Computed values

Crystal & Case & Method & Remark & Result \\
\hline
amorphous GeO2 network & reaction Ge-O + NH3 → Ge-NH2 + H-O of one molecule with one Ge-O bond, at one 1.76 Å Ge–O bond picked for a low product, with the attacked Ge bonded to 4 O, and the leaving O to 2 Ge at 142° to the bond, with the molecule next to it before reaction & r2SCAN+rVV10 & a learned potential made the glass & Bader charge of the attacked Ge 2.51 e; Bader charge of the leaving O -1.26 e; Bader charge of the molecule's N -1.30 e; Bader charge of the transferred H 0.48 e \\
amorphous GeSe network & reaction Ge-Se + NH3 → Ge-NH2 + H-Se of one molecule with one Ge-Se bond, at one 2.43 Å bond picked for a low transition state, with the attacked Ge bonded to 2 Se and 2 Ge, and the leaving Se to 2 Ge at an angle of 94° to the bond, with the molecule beside it, before it reacts & r2SCAN+rVV10 & a learned potential made the glass & Bader charge of the attacked Ge 0.51 e; Bader charge of the leaving Se -0.54 e; Bader charge of the molecule's N -1.24 e; Bader charge of the transferred H 0.42 e \\